Simulation summary

According to r²SCAN with HSE06 band edges, a Va_Ge center in GeP₄SiZn₂ (I-4, tetragonal) (in the growth environment that most promotes this defect) (remark: further charges may be stable) has a formation energy at the VBM for charge state -4 of 9.42 eV.

At the r²SCAN with HSE06 band edges level, an Al_Mg center in CdMg₂O₄Zn (I-42m, tetragonal) (remark: further charges may be stable) shows an ε(+1/0) − E_v of 2.92 eV and a donor ionization energy (+1/0) of 0.07 eV.

According to HSE06, La on Hf's site next to Si on Hf's site in monoclinic HfO2 (P21/c) (remark: some electrons of La_Hf–Si_Hf(-3) may be the host's own) has a total magnetization for charge state q = -3 of 0 Bohr magnetons.

According to r²SCAN+rVV10, Rh2S2IBr (Cm) has a stacking period per layer in the parent crystal of 5.99 Å and a shortest interlayer contact distance d_min of 3.70 Å.

According to r²SCAN+rVV10, a (110)-oriented As₂BK₃ surface (C2/c, monoclinic) (outermost layer KAs, subsurface K, from the bulk band edges) has a conduction band minimum below the vacuum level of 1.4 eV.

According to r²SCAN+U+rVV10, CoCuF₆ (C2/m, monoclinic) has a net magnetic moment μ of 0.0 μB/atom.

At the r2SCAN level, a (10-10)-oriented InNZr₂ MAX phase surface (outermost layer a half layer of N, subsurface Zr₂In) shows a mean of the two principal surface stresses (tension positive) of 0.0 N/m.

At the r2SCAN level, the (10-11) surface of Ba2Cu2IrO6 (R-3m) (ending in Cu over BaO3) shows an outward relaxation of surface Cu atoms relative to the slab center of -0.60 Å.

According to r2SCAN, the (010) surface of AgRu2(P2O7)2 (P-1) (ending in half a plane of O over O, P, 2 O, Ru, 2 O, P, O, PO, 2 O and O) has a work function Φ of 8.4 eV.

At the r²SCAN+rVV10 level, a (010)-oriented C₁₄H₁₆CdN₂O₆S surface (C2/c, monoclinic) (outermost layer 2 H (out of H₂S), subsurface 2 C (out of C₆H₄O₄), 2 H, a half layer of C, 2 H, C₄H₄O₄ (out of C₆H₄O₄), S (out of H₂S) and C₂N₂) shows a mean of the two principal surface stresses (tension positive) of 0.4 N/m.

According to r²SCAN+U, the (10-10) surface of paraelectric hexagonal YMnO3 (P63/mmc) (ending in MnO2 over Y2O2, from the bulk band edges) has an ionization energy of 5.1 eV.

According to r²SCAN with HSE06 band edges, F on S's site in CuHg2BS4 (I-4) has an ε(+1/-1) − E_v of 0.83 eV and an E_c − ε(+1/-1) of 0.42 eV.